Computed values

When BiKO₆Ru₂ (P4/mmm, tetragonal) is calculated with vdW-DF2, the calculated VBM–CBM gap is 0.00 eV.

When tetragonal perovskite BTO (-2.4% equibiaxial strain in (110)) is calculated with PBE, the calculated VBM–CBM gap is 1.84 eV. Experimentally, unstrained BaTiO3 (tetragonal, P4mm) has a band gap of 3.26 eV (298 K).